Simulation summary

an O vacancy holding two H in amorphous InGaZnO4 of low density (5.53 g/cm³), mean over sites by r2SCAN + transition-state theory (remark: a learned potential made the glass; not checked against measurements) → log10 of the lowest-barrier hop rate per second, two H on metals → H₂, charge 0, 100 °C -4.4, log10 of the lowest-barrier hop rate per second, two H on metals → H₂, charge 0, 250 °C 0.7, log10 of the lowest-barrier hop rate per second, two H on metals → H₂, charge 0, 400 °C 3.6
amorphous SiO2 with 4.1 OH per nm², reaction O-H* + HfCl4 → O-HfCl3* + HCl at a full inhibitor layer of acetic acid (bound by AcOH + OH* → C2H3O2* + H2O; 3.4 per nm²), less one molecule per cell,, 1.45 nm² cell by r2SCAN+rVV10 (remark: not checked against measurements; one patch of a glass that a learned potential made; the slab has a lower form) → transition-state energy referenced to the reactants at infinite separation -0.50 eV, energy barrier with respect to the adsorbed state 0.77 eV, shift of the transition-state energy by the inhibitor, inhibited less uninhibited surface, each at its best site 0.23 eV, energy change of reaction from isolated reactants to adsorbed products -0.75 eV, net reaction energy with reactants and products at infinite separation -0.47 eV